| Compound | Space group | Method | Result |
|---|---|---|---|
| ordered ScPtGa0.5Al1.5 | Cm | r2SCAN | ratio of absorption cross-section to particle volume for a small sphere suspended in water at wavelengths of 400 to 700 nm 17 μm²/μm³; ratio of absorption cross-section to particle volume for a small sphere suspended in water at wavelengths of 700 to 1350 nm 5.0 μm²/μm³ |
| Y2MgGe2 | P4/mbm | r2SCAN | ρλ product along the least favorable axis 48.0 ×10⁻¹⁶ Ω m² |
| PdSc6Te2 | P-62m | r2SCAN | real part of the relative permittivity at 633 nm -2.3; imaginary part of the dielectric function at 633 nm 15 |
| KLiGa2Br8 | R-3 | r²SCAN + SOC | spin splitting ΔE_VB 0.00 meV; linear spin-splitting coefficient for holes 0.00 eV Å; conduction-band spin splitting 0.00 meV; conduction-band spin-splitting coefficient α 0.00 eV Å |
| Zn2AgF6 | P42/mnm | HSE06 | calculated energy band gap 2.53 eV |
| VGaF6 | R-3 | r²SCAN+U | density of states effective mass for electrons 28 m_e; conduction-band effective DOS at 300 K 3.8e+21 cm⁻³; energy separation to the next conduction band of the same spin 1.54 eV; separation between the spin-up and spin-down conduction band minima 1.29 eV; effective hole mass 21 m_e; m_dh* 18 m_e |
| UCsTeO6 | Imma | r2SCAN | modulus of the U atomic spin moment with SO coupling 0.82 Bohr magnetons |
| Tl4VF7 | C2/m | r²SCAN+U | effective electron mass in the b direction 41 m_e |